* bare (0001) surface of α-Al2O3, ligand transfer O* + CCl4 → O-CCl3* + Cl*, which hands Cl to a top Al atom (originally bonded to 3 O), cell area 1.37 nm²: HSE06-D3(BJ)//r²SCAN+rVV10 (remark: not checked against measurements; other bonds change too) reaction energy (from the separated reactants to the product) -2.93 eV